DFT results

SrFe2As2 (Sr-122) (I4/mmm, tetragonal), neutral vacancy on the iron sublattice (VFe), 25 atoms per supercell, pure elements as reference | PET-OMat-S (machine-learned potential) | defect formation enthalpy ΔH_f 0.24 eV
TiCrC2 (R-3m), (11-20) surface, 7.3 Å film | MACE-MPA-0 (machine-learned potential) | surface formation energy 2.71 J m-2
GaAl2BAs4 (Pm), neutral As vacancy (site 2 of 4), 32-atom cell, from the pure elements | DFT-PBE | defect formation enthalpy ΔH_f 3.24 eV
In2PAs (Pmn21, orthorhombic) | PET-OMAD-S (machine-learned potential) | G_Hill 27.12 GPa | modulus of elasticity (Hill average) 70.52 GPa | ν_VRH 0.300 | empirically predicted hardness H_V 4.095 GPa | longitudinal acoustic velocity (polycrystalline average) 4.274 km/s | isotropic aggregate V_S 2.283 km/s
Na3Li3ZnGa2 (Cm, monoclinic) | DFT-PBEsol | calculated band gap 0.00 eV
Ti2CrN3 (Immm) | PET-OMat-S (machine-learned potential) (remark: without LO-TO splitting) | highest phonon wavenumber at q = 0 (without LO–TO splitting) 578 cm⁻¹
Si3C2Ge (C2), (100) surface, 5.1 Å film | DFT-PBE | surface formation energy 1.05 J m-2
LuCu5 (F-43m, cubic), substitutional zinc on the copper site (ZnCu) (6-fold site), site fraction 1/20 | DFT-PBEsol | electronic density of states near the Fermi level (within about 0.4 eV) 0.466 states/eV per atom
BaPd2CTe (Pmm2) | DFT-PBEsol | a-axis lattice constant 3.912 Å | lattice constant b 3.912 Å | lattice constant c 6.728 Å
Zr2CS MAX phase (P63/mmc), Si substituting for C, 1 in 8 | DFT-r2SCAN | electronic density of states near the Fermi level (within about 0.4 eV) 0.211 states/eV per atom
(100)-oriented SnPtTe4 surface (C2/m, monoclinic), slab thickness = 5.5 Å | DFT-PBE | VBM depth below vacuum 4.84 eV
(110)-oriented LaSO surface (Cmce, orthorhombic), slab thickness = 8.0 Å | DFT-r2SCAN | mean nearest-neighbour distance 2.200 Å | z_max − z_min of the slab's atomic positions 7.213 Å | minimum interatomic distance 2.095 Å